{"compound": "LiRhIn2", "space_group": "Fm-3m", "method": "DFT (PBEsol)", "remark": "doubtful: two programs disagree under PBEsol", "electron-phonon coupling constant λ": 0.349}
{"compound": "BeZnSnPbBi4", "space_group": "I-4", "method": "HSE06 hybrid DFT", "formation energy [eV per atom]": 0.12}